First-principles data

When [Au(CH<sub>3</sub>N<sub>5</sub>)(OH)<sub>2</sub>(H<sub>2</sub>O)]⁺(aq) (square planar, singlet, ligand bound by 1 ring N, protonated at ring N; ligand, in any protonation state: 5-aminotetrazolate) is calculated with ωB97M-V/SMD//B3LYP-D4 with no outer waters, the WBI(Au–N_ring) is 0.36, the minimum gold–hydroxide Wiberg bond index is 0.52, the largest Au–hydroxide Wiberg bond order is 0.57 and the WBI(Au–OH₂) is 0.27.